amorphous Ga-Zn-O with Ga:Zn = 1:1, O vacancy holding one H (charge 0; as H on metal; the missing O was bonded to 1 Ga and 2 Zn; nearest metals Zn at 1.6 Å, Ga at 1.9 Å, Zn at 1.9 Å, Ga at 3.3 Å and Ga at 3.4 Å) by DFT-r2SCAN (remark: not checked against measurements; a learned potential made the glass; this form is never the stable one in HSE06) -> standard deviation of the full EPR spectrum due to In, Ga and H hyperfine splittings 124.2 mT, root-mean-square width of the entire electron spin resonance spectrum arising from indium, gallium and hydrogen hyperfine interactions (neglecting the nucleus that broadens it most) 6.9 mT, participation ratio P of the spin distribution (~160-atom cell, whole cell = 1) 0.033
amorphous Ga-Zn oxide (Ga:Zn = 1:2), O vacancy holding one H (charge 0; as H on metal; the missing O was bonded to 1 Ga and 2 Zn; nearest metals Zn at 1.2 Å, Ga at 1.7 Å, Zn at 2.5 Å, Zn at 3.3 Å and Ga at 3.4 Å) by DFT-r2SCAN (remark: not checked against measurements; a learned potential made the glass; it may ionize in a larger cell; this form is never the stable one in HSE06) -> standard deviation of the full EPR spectrum due to In, Ga and H hyperfine splittings 72.5 mT, root-mean-square width of the entire electron spin resonance spectrum arising from indium, gallium and hydrogen hyperfine interactions (neglecting the nucleus that broadens it most) 4.0 mT, participation ratio P of the spin distribution (~160-atom cell, whole cell = 1) 0.048